Simulation summary

crystal	symmetry	system	method	result
(110)-oriented CdMg<sub>2</sub>N<sub>2</sub> surface	I4/mmm	4.4 Å film	PBEsol	E<sub>vac</sub> − E<sub>VBM</sub> 4.28 eV
In<sub>5</sub>Ir<sub>2</sub>	-	(001)-oriented slab, about 11 Å thick, with La for the outermost In	HISS	calculated band gap 0.00 eV
Nb2Ru2Au	P4/mbm	Pt substituting for Au, 1 in 6	r2SCAN	substitution energy -0.58 eV
BO<sub>3</sub>SbSr<sub>3</sub>	P6<sub>3</sub>/mmc	Sn<sub>Sb</sub> defect, 1 in 6	PET-OMat-S (machine-learned potential)	substitution energy 1.90 eV